Simulation summary

Ga5Sb3Se3 (Pmm2, orthorhombic) was studied in PET-OMAD-S (machine-learned potential), where its volume equals 28 Å³/atom.
Within DFT-PBEsol, Sb substituting for Bi (site 1 of 2) in a sheet of SnGeBi4Te8 (12.5% Sb) is found to have an ionization energy of 4.9 eV.